Simulation summary

SbAlO3 [R-3c] by DFT (PBE) -> calculated Eg (direct) 1.891 eV